First-principles data

formula & space group & method & remark & net spin moment [Bohr magnetons per atom] \\
\hline
CaV2O6 & Pbcn & r²SCAN+U & - & 0.0 \\
NbV & Fd-3m & r²SCAN+D4 & - & 0.0 \\
Bi2SnS4 & Pnma & SCAN & - & 0.0 \\
A15 V3Si & Pm-3n & DFT (r2SCAN) & the magnetic order is undecided & 0.2 \\
V5S8 & C2/m & DFT (r2SCAN) & - & 0.0 \\
Ba2BiMgO6 & Fm-3m & DFT (r2SCAN) & - & 0.1 \\
MoN2 & P-6m2 & hybrid DFT (HSE06) & - & 0.0 \\
CsBiSb & Fmmm & r²SCAN+rVV10 & - & 0.0 \\
Sc2GaAl5 & I4/mmm & DFT (r2SCAN) & - & 0.0 \\
Ti2O2N & C2/c & DFT (r2SCAN) & - & 0.0 \\
Au3Cr11O18 & P-1 & r²SCAN+U & - & 0.0 \\
ZnAs2Br2 & R-3m & rev-vdW-DF2 & - & 0.0 \\